Computed values

[rev-vdW-DF2] solid Cu(C13H25N2)(C8H18Si2) (C13H25N2 has SMILES CC(=CC(C)=NCC(C)C)[N-]CC(C)C, C8H18Si2 has SMILES C[Si](C)(C)C#C[Si](C)(C)C), molecular crystal, space group P-1, 2 formula units per primitive cell: mean bond length ⟨d(Cu–C)⟩ = 1.969 angstrom, mean bond length ⟨d(Cu–N)⟩ = 1.945 angstrom, closest approach of carbon and hydrogen atoms in different molecules = 2.70 angstrom, shortest intermolecular H···H distance = 2.23 angstrom, closest approach of nitrogen and hydrogen atoms in different molecules = 2.80 angstrom, closest approach of copper and carbon atoms in different molecules = 3.52 angstrom